Computed values

Calculations on Mo3SeS5 (Cm) with PBE+D3(BJ) (remark: without LO-TO splitting) yield an ω_max(Γ) of 453 cm-1.
Calculations on the V(Bi)× defect (6-fold site) in Sc₂GaBi₃ (P6̄m2) (24-atom host supercell, chemical potentials taken from the elemental phases) with WC (remark: doubtful: it includes the strain energy of another functional's geometry) yield a ΔEf of 2.78 eV.
With DFT-PBEsol, we obtain for the (111) surface of vacancy-ordered double perovskite Rb2PdCl6 (Fm-3m) (22.8 Å film) a CBM depth below vacuum of 5.42 eV.
With DFT-PBE, we obtain for a (010) slab of ordered Nb₀.₅Ta₀.₅Si (Amm2) (film thickness 6.5 Å) an electronic density of states near the Fermi level (within about 0.2 eV) of 0.530 states/eV per atom.
Calculations on BaSr₂Sn₃O₉ (P3̄m1) with DFT-PBE yield an E_f of -2.12 eV per atom.
Calculations on a (100) slab of tetragonal strontium hafnium oxide (I4/mcm) (film thickness 5.7 Å) with DFT-PBE (remark: doubtful: it includes the strain energy of another functional's geometry) yield a surface energy γ of 1.11 J/m^2.
With MEAM (force field), we obtain for the (11-20) surface of PdNi (P-6m2) (6.8 Å film) a surface energy γ of 1.58 J/m^2.
Calculations on In₃Ga₂P₃As₂ (R3m) with PET-OMat-S (machine-learned potential) yield an E_f of -0.26 eV per atom.
Calculations on the (10-10) surface of wurtzite InN (P63mc) (12.4 Å film) with optB88-vdW yield a CBM depth below vacuum of 4.99 eV. Measurements on InN (P63mc) find an electron affinity of 5.8 eV.
With DFT (r2SCAN), we obtain for TiSiGe (Fdd2) a lattice parameter a of 4.913 Å, a unit cell dimension b of 8.636 Å, a cell length c of 8.433 Å, a ρ_calc of 5.517 g cm⁻³, a mean nearest-neighbour (NN) spacing of 2.577 Å and a Ge–neighbour distance averaged over the 10 closest atoms of 2.727 Å.
Calculations on magnesium germanium diphosphide (Pna2₁) with DFT (r2SCAN) yield a cell volume per atom of 22.1 A^3/atom.
With DFT-PBE, we obtain for a (112̄0) slab of Sr₂F₃Cl (R3m) (film thickness 4.2 Å) an ionization potential of 6.73 eV.